Simulation summary

Task: estimate the HSE06 on r2SCAN+rVV10 geometries result for yttrium-doped HfO₂, monoclinic P21/c polymorph, 6.25% cation-site substitution, 1.56% of O sites vacant as compensation (relaxed lattice parameters and positions (zero stress), one Hf₃₀Y₂O₆₃ SQS, no configurational averaging) (remark: not checked against measurements).
Answer: calculated E_gap (counting any defect levels) 5.10 eV

Task: estimate the PBEsol on rescaled r2SCAN geometries result for a free-standing (100) slab, 2.96 nm thick, of cubic TiN (titanium nitride) (space group Fm3̄m) (14 ML thick) (remark: not checked against measurements).
Answer: formation energy per atom relative to the parent bulk crystal at 0 K 0.058 eV per atom and excess energy per unit nominal surface area at 0 K 1.48 J/m2

Task: estimate the r2SCAN meta-GGA result for an In atom (neighbours O at 2.08, 2.09, 2.11, 2.22 and 2.34 Å; nearest metal Ga at 3.13 Å; 2.48 Å from the defect) at an O vacancy (charge +1; the missing O was bonded to 3 In and 1 Zn; nearest metals Zn at 1.8 Å, In at 2.2 Å, In at 2.3 Å, In at 2.5 Å and In at 3.6 Å) in amorphous InGaZnO_x (In/Ga/Zn molar ratio 5/1/3) (remark: not checked against measurements; a learned potential made the glass; it may ionize in a larger cell; this method's Ga and In couplings were 30 to 70% too small in two measured radicals; the isotropic part lacks core polarization; this form is never the stable one in HSE06).
Answer: isotropic ¹¹⁵In HFCC 120 MHz, smallest-magnitude principal value of the ¹¹⁵In hyperfine tensor 118 MHz, intermediate-magnitude principal value of the ¹¹⁵In hyperfine tensor 118 MHz and largest-magnitude principal value of the ¹¹⁵In hyperfine tensor 125 MHz

Task: estimate the PBE0-D3(BJ) result for the gas-phase reaction SiF3(OEt) → SiF3 + OEt.
Answer: length of the Si-O bond to the dissociating ligand before dissociation 1.595 Å, total Mayer-Wiberg bond order to the leaving ligand 0.83, k_rel (relaxed force constant) of the bond undergoing dissociation 567 N/m, Q_Bader(L), L = leaving ligand, reactant geometry -0.79 e and electronic dissociation energy to unrelaxed fragments 524 kJ mol⁻¹

Task: estimate the r2SCAN+rVV10 result for the reaction Si-CH3 + H2 → Si-H + CH4 of one molecule with one Si-CH3 bond in hydrogenated amorphous silicon carbonitride (SiCN:H) with 39% H (modelled as Si36N22C28H54) (at one 1.86 Å bond picked for a low transition state, with the attacked Si bonded to 3 N and 1 C, and the leaving C to 3 H and 1 Si at angles of 109°, 112° and 113° to the bond) (remark: the glass is a bond-switching model).
Answer: calculated Γ-point band gap of the cell before the molecule is introduced 3.94 eV, calculated Γ-point band gap of the supercell in the pre-reaction complex 4.00 eV, calculated Γ-point band gap of the cell at the transition state 3.91 eV and calculated band gap E_g of the simulation cell (Γ point, product) 3.99 eV

Q: What does rev-vdW-DF2 give for atomic O adsorbed on Rh(111) precovered with 1.9 (Cp) per nm² (1.57 nm² cell) (remark: this method missed its lab check on clean surfaces; the clean surface's cell may differ in width)?
A: The weakening of adsorption relative to the clean surface (positive if weaker) is -0.02 eV.

Task: estimate the rev-vdW-DF2 on r2SCAN+rVV10 geometries result for one H2 molecule in amorphous-phase Si₄O₅N₂ (remark: not checked against measurements; a learned potential made the glass).
Answer: ΔE_sol (free gas → lowest-energy site, negative if exothermic, median over 5 cells) -0.12 eV

Q: What does r2SCAN+rVV10 give for the clean p(2×2)-reconstructed Si(100) surface with asymmetric (buckled) dimers after uptake of 3.4 HCl/nm² (1.18 nm² surface cell)?
A: The mean Bader charge before modification of surface Si bonded to 1 Cl of the added atoms is -0.02 e, the mean Bader charge of surface Si bonded to 1 added Cl, after modification is 0.67 e, the avg. Si-Si back bond length, surface before modification, intact bonds, surface Si with 1 added Cl is 2.352 Å and the mean bond distance from surface Si carrying 1 added Cl to its back-bonded Si neighbors, intact bonds, after modification is 2.375 Å.

Task: estimate the r2SCAN+rVV10//rev-vdW-DF2 result for Cp adsorbed on Ni(111) (remark: the same calculation in rev-vdW-DF2 missed its lab check).
Answer: formation energy with CH₄(g) and H₂(g) as reference states 4.78 eV

Q: What does PBE0-D3(BJ)//ωB97X-D3(BJ) give for the gas-phase dissociative electron attachment e⁻ + AsH2Br → AsHBr⁻ + H (remark: not checked against measurements)?
A: The 0 K thermochemical threshold energy is 1.31 eV.

Task: estimate the r2SCAN+rVV10 result for SiMe2(NMe2)2 adsorbed on β-Si3N4(0001) with 6.0 F and 6.0 NH per nm² (intact molecule, surface coverage 0.67 nm^-2).
Answer: nearest nonbonded approach of adsorbate H to surface F 2.35 Å, largest Si-N bond length change, adsorbed minus free molecule 0.026 Å and largest C-N bond length change, adsorbed minus free molecule 0.013 Å

Task: estimate the r2SCAN+rVV10//rev-vdW-DF2 result for MoO(NH)(ad) → Mo(NH)(ad) + O(ad) on β-Mo₂N(001) (Mo/N-terminated) (remark: this method puts whole depositions too far uphill; the program warned about an electronic state).
Answer: ΔE of reaction with adsorbates at infinite separation 1.76 eV

Q: What does rev-vdW-DF2 give for Al substituting for Ti at the coincidence interface of C54 TiSi2(001) with two sheets of graphene (one solute atom per 0.59 nm², matched at 1:4 surface cells, rotated by 0.1°, graphene strained by -2.8% and -3.4%, with a the shortest axis and c the longest) (remark: not checked against measurements; an idealized interface, with no sites tried inside the graphene; the solute relaxes over 1 Å off that site)?
A: The ΔE_seg for the lowest-energy segregation site, bulk TiSi₂ substitutional reference (negative = attractive) is -1.68 eV.

Task: estimate the harmonic transition-state theory on RPBE//rev-vdW-DF2 result for cyclo[C(C)CHCHCHCH]_ads → cyclo[C(C)CCHCHCH]_ads + H_ads at the ruthenium (0001) surface.
Answer: base-10 logarithm of the forward reaction rate constant in s⁻¹ at 200 °C 5.0, base-10 logarithm of the forward reaction rate constant in s⁻¹ at 300 °C 6.5, base-10 logarithm of the forward reaction rate constant in s⁻¹ at 400 °C 7.5 and log10 of the reverse reaction rate per site in s⁻¹ at unit coverages and 300 °C 8.3

Task: estimate the scalar-relativistic CCSD(T) result for the sulfur–titanium neutral-atom pair in isolation (pair energy minus the sum of the isolated-atom energies, lowest state found) (remark: not checked against measurements).
Answer: interaction energy at a separation of 0.45 Å 1041.2 eV, interaction energy at a separation of 0.5 Å 781.3 eV, interaction energy at a separation of 0.6 Å 468.4 eV, interaction energy at a separation of 0.7 Å 299.5 eV, interaction energy at a separation of 0.8 Å 187.6 eV and interaction energy at a separation of 0.9 Å 114.4 eV

Task: estimate the PBEsol on HSE06 geometries result for a regular Si-Si bond with added H (charge -1; 1.2 Å into the Si from the interface; nearest its centre are H at 0.5 Å, Si at 2.0 Å and O at 2.5 Å) in a stack of nitrided SiO2 on Si(001) (remark: atoms' shifts narrowly missed their lab check; one small model of the interface; atoms move off their sites).
Answer: defect-induced initial-state Si 2p core-level shift for one atom 2.0 Å from the defect center -0.67 eV, defect-induced initial-state O 1s core-level shift for one atom 2.5 Å from the defect center -0.60 eV, defect-induced initial-state Si 2p core-level shift for one atom 2.5 Å from the defect center -0.84 eV, initial-state Si 2p core-level shift (CLS) in binding energy due to the defect for a single atom at 2.7 Å from its centre (lower in value of 2 inequivalent sites there) -0.47 eV, defect-induced ΔE_B(Si 2p) (initial state, one atom 2.7 Å from the defect center, higher of 2 distinct values there) -0.38 eV and defect-induced initial-state O 1s core-level shift for one atom 2.8 Å from the defect center -0.31 eV

Task: estimate the LAK on r2SCAN geometries result for a Ga atom (neighbours O at 1.83, 1.85 and 1.86 Å; H at 1.64 Å; nearest metal Zn at 2.83 Å; 1.64 Å from the defect) at an O vacancy holding two H (charge 0; as two H on metals; the missing O was bonded to 2 In, 1 Ga and 1 Zn; nearest metals Ga at 1.8 Å, In at 2.2 Å, In at 2.3 Å, Zn at 2.3 Å and In at 3.6 Å) in amorphous InGaZnO4 (cooled at 270 K/ps) (remark: such values missed their lab check; a learned potential made the glass).
Answer: ⁷¹Ga QCC (C_Q) 14.6 MHz and asymmetry parameter η of the electric field gradient tensor 0.65

Task: estimate the transition-state theory on r2SCAN+rVV10 result for the reaction Ge (second layer) + Si (top layer) → Ge (top layer) + Si (second layer) (direct exchange between the top two layers; the two bonded atoms swap places directly, with no adatom or vacancy to help) on 2×1-reconstructed clean Si(001) surface at −1.5% biaxial in-plane strain (2.29 nm² surface cell) (remark: not checked against measurements; a bare dimer is flat rather than buckled in some state).
Answer: log10(k/s⁻¹) at 400 °C 1.8, log10(k/s⁻¹) at 600 °C 4.5, log10(k/s⁻¹) at 800 °C 6.1 and log10(k/s⁻¹) at 1000 °C 7.3

Q: What does r2SCAN+rVV10//rev-vdW-DF2 give for CH₂C(O)CHC(CH)O(ads) → CH₂C(O)CHC(C)O(ads) + H(ads) on the Co(0001) surface (remark: not checked against measurements; its magnetic state may differ from rev-vdW-DF2's)?
A: The ΔE of reaction with adsorbates at infinite separation is 0.25 eV.

Task: estimate the rev-vdW-DF2 result for the band of the Hf-N stretch of N bonded to two C and Hf (mixed with the skeletal bend at N bonded to two C and Hf; one mode per cell) at the reacting site after the step O-H* + O-Hf(C5H5)(NMe2)2* → (O)2Hf(C5H5)(NMe2)* + HNMe2 (earlier: HfCp(NMe2)3 binds at O-H and loses NMe2 as HNMe2) on SiO₂ (amorphous, surface OH: 4.1 nm⁻²) (cell area 1.5 nm²) (remark: not checked against measurements; one small patch, and a learned potential made the glass; the product may have lower forms; less sure, as it couples to atoms that were held).
Answer: IR intensity per cell with the field normal to the surface 1.6 km/mol

Q: What does PBE0-D3(BJ)/SMD//B3LYP-D4 give for the aqueous cleavage of the Si-Si bond of Si(SiH3)(CH3)(OH)-SiH3 (a cluster model of silicon with carbon) by OH⁻ (microsolvated by 3 extra waters, 1 mol/L etchant, associative route) (remark: this method missed its lab check)?
A: The complexation free energy at 25 °C (reactant complex minus separated reactants) is -10.5 kJ mol⁻¹, the free energy of TS1 (Si–O formation with H transfer) relative to the isolated reactants at 25 °C is 46.7 kJ mol⁻¹, the ΔG of the first intermediate (adduct) vs. separated reactants at 25 °C is 39.7 kJ mol⁻¹, the G(TS2) − G(separated reactants) for the Si–Si bond-breaking step at 25 °C is 54.7 kJ mol⁻¹, the Gibbs free energy of the second intermediate (bond cleaved, new group on the central atom) relative to the separated reactants at 25 °C is -1.9 kJ mol⁻¹ and the ΔG(TS3, H transfer) vs. separated reactants at 25 °C is 1.4 kJ mol⁻¹.

Q: What does LDA on r2SCAN+rVV10 geometries give for a polar o-phase (Pca21) Hf₀.₅Zr₀.₅O₂ (001) layer between two grounded Si-terminated CoSi₂ (001) contacts (8 cation planes thick, ordered alloy, fluorite-type CoSi2 strained to fit the film, abrupt single-domain model, polarization counted from cubic fluorite, with 1 O removed for each outermost cation at its top interface) (remark: not checked against measurements; the electrode is strained by up to 5.1%)?
A: The Δ[(φ_n,top + φ_n,bottom)/2] between polarization states (up − down) is -0.54 eV and the E_up − E_down per unit area is 0.87 J/m2.

Task: estimate the scalar-relativistic r2SCAN result for the vanadium–xenon neutral-atom pair in isolation (μ < 0 if Xe is δ−, lowest-energy electronic solution found).
Answer: dipole moment at a separation of 0.3 Å 2.02 D, dipole moment at a separation of 0.35 Å 1.43 D, dipole moment at a separation of 0.4 Å -1.63 D, dipole moment at a separation of 0.45 Å -2.13 D, dipole moment at a separation of 0.5 Å -1.60 D and dipole moment at a separation of 0.6 Å -1.41 D

Q: What does r2SCAN+rVV10 give for a double sulfur vacancy on adjacent sites of one atomic plane in suspended monolayer 2H-WS₂ (remark: not checked against measurements)?
A: The E_b (neutral pair from neutral constituents, energy cost of separating the pair) is 0.01 eV.

Q: What does HSE06 on r2SCAN+rVV10 geometries give for wurtzite Ga0.75Sc0.25N with In on 2.08% of the cation sites (stress-free, one quasi-random Ga35Sc12InN48 cell, lowest unconstrained path found for polarization reversal in 48 formula units) (remark: not checked against measurements)?
A: The energy barrier for polarization reversal is 89.1 meV per formula unit.

Q: What does RPBE//rev-vdW-DF2 give for the reaction SiHF3* → SiHF2* + F* on Si-terminated tetragonal WSi2(112) (remark: not checked against measurements)?
A: The ΔE of reaction with adsorbates at infinite separation is -0.87 eV.

Q: What does a collision-limit estimate on ωB97M(2)//PBE0-D3(BJ) give for the gas-phase reaction GaH2(NH2) → GaH2 + NH2 (remark: not checked against measurements)?
A: The log10 of an upper bound on the high-pressure rate constant in s⁻¹ at 200 °C is -26.0, the log10 of an upper bound on the high-pressure rate constant in s⁻¹ at 300 °C is -18.3 and the log10 of an upper bound on the high-pressure rate constant in s⁻¹ at 400 °C is -13.0.

Q: What does r2SCAN+rVV10 give for Sc/Ta co-substituted rutile TiO₂ (4 Sc and 4 Ta per 8 f.u., each replacing one Ti) (lowest-energy configuration found, zero stress, space group P4̄21m, axes of the ideal rutile cell with a ≤ b) (remark: this method missed its lab check; undoped rutile TiO2 comes out much too soft)?
A: The soft-mode wavenumber along a is 186 cm⁻¹, the polar soft-mode frequency ω_SM along b is 186 cm⁻¹, the soft-mode frequency (E ∥ c) is 299 cm⁻¹, the soft-mode fraction of the ionic dielectric tensor component ε_ion,aa is 0.24, the proportion of the ionic dielectric response along b arising from the soft phonon is 0.24 and the relative weight of the soft mode in the phonon part of the permittivity (E ∥ c) is 0.96.

Task: estimate the r2SCAN+rVV10//rev-vdW-DF2 result for H2 adsorbed on W(110) (remark: the same calculation in rev-vdW-DF2 missed its lab check on binding energies).
Answer: adsorption free energy in the harmonic approximation at 200 °C and 10 Pa 0.38 eV, adsorption free energy in the harmonic approximation at 300 °C and 10 Pa 0.57 eV and adsorption free energy in the harmonic approximation at 400 °C and 10 Pa 0.76 eV

Task: estimate the r2SCAN ΔSCF on r2SCAN+rVV10 geometries result for a Cl atom (bonded to In) of intact adsorbed InCl3 on clean NiAl(110) surface (areal coverage of 1.08 per square nanometer) (remark: not checked against measurements).
Answer: initial-state term of ΔE_B(Cl 2p3/2) relative to Cl attached to In in InCl₃ gas, after adding the work function Φ of the adsorbate-free surface -1.13 eV

Q: What does r2SCAN-D4//ωB97X-D3(BJ) give for the gas-phase dissociative electron attachment e⁻ + Sn(OMe)2 → Sn(OMe) + OCH3⁻ (remark: not checked against measurements)?
A: The 0 K thermochemical threshold energy is 1.98 eV.

Q: What does r2SCAN with spin–orbit coupling + Boltzmann transport with a constant relaxation time give for AgMo6Se8 (space group R-3) (r2SCAN structure) (remark: the same calculation in r2SCAN missed its lab check on Hall coefficients for a constant mean free path)?
A: The ordinary Hall coefficient for B ∥ a and ω_cτ ≪ 1 at 295 K (R_H < 0 for electrons) is -3.98 ×10⁻¹⁰ m³/C, the low-field ordinary Hall coefficient R_H at 295 K for B ∥ c is -5.57 ×10⁻¹⁰ m³/C and the ordinary R_H at 295 K (low-field limit, directional average, negative if electron-like) is -4.51 ×10⁻¹⁰ m³/C.